Simulation summary

| formula | space group | functional | result |
|---|---|---|---|
| Zn2TaMoO6 | P21/m | r²SCAN+U | single-crystal elastic constant C44 76.0 GPa; single-crystal elastic constant C55 109 GPa; single-crystal elastic constant C66 56.2 GPa; single-crystal elastic constant C15 -15.0 GPa; single-crystal elastic constant C25 -7.8 GPa; single-crystal elastic constant C35 15.9 GPa |
| triclinic C22H32Na2O16 | P-1 | r²SCAN+rVV10 | single-crystal elastic constant C45 3.5 GPa; single-crystal elastic constant C46 4.4 GPa; single-crystal elastic constant C56 1.1 GPa |
| triclinic Ag2VO2(AsO4) | P-1 | r2SCAN | single-crystal elastic constant C45 -6.7 GPa; single-crystal elastic constant C46 5.0 GPa; single-crystal elastic constant C56 -5.9 GPa |
| cubic MgNbNi4 | F-43m | r2SCAN | single-crystal elastic constant C11 279 GPa; single-crystal elastic constant C12 141 GPa; single-crystal elastic constant C44 107 GPa |
| monoclinic Ca2RuP4 | P21/c | r2SCAN | single-crystal elastic constant C46 -9.8 GPa |
| triclinic C13H11CoNO6 | P-1 | r²SCAN+rVV10 | single-crystal elastic constant C11 26.2 GPa; single-crystal elastic constant C12 24.4 GPa; single-crystal elastic constant C13 23.2 GPa; single-crystal elastic constant C22 102 GPa; single-crystal elastic constant C23 40.0 GPa; single-crystal elastic constant C33 75.5 GPa |
| monoclinic CaAu2(SO4)4 | C2/m | r2SCAN | single-crystal elastic constant C11 53.8 GPa; single-crystal elastic constant C12 8.3 GPa; single-crystal elastic constant C13 1.8 GPa; single-crystal elastic constant C22 124 GPa; single-crystal elastic constant C23 27.2 GPa; single-crystal elastic constant C33 58.9 GPa |
| monoclinic ZrI4 | C2/c | r²SCAN+rVV10 | single-crystal elastic constant C46 0.1 GPa |
| cubic EuCu | Pm-3m | r2SCAN | single-crystal elastic constant C11 63.7 GPa; single-crystal elastic constant C12 30.7 GPa; single-crystal elastic constant C44 23.8 GPa |
| monoclinic Ba(N3)2 | P21/m | r2SCAN | single-crystal elastic constant C11 75.9 GPa; single-crystal elastic constant C12 28.1 GPa; single-crystal elastic constant C13 22.2 GPa; single-crystal elastic constant C22 55.0 GPa; single-crystal elastic constant C23 29.2 GPa; single-crystal elastic constant C33 61.3 GPa |
| cubic BaSrZrSnO6 | F-43m | r2SCAN | single-crystal elastic constant C11 314 GPa; single-crystal elastic constant C12 90.6 GPa; single-crystal elastic constant C44 90.8 GPa |
| cubic TiMnPtAl | F-43m | r2SCAN | single-crystal elastic constant C11 360 GPa; single-crystal elastic constant C12 132 GPa; single-crystal elastic constant C44 126 GPa |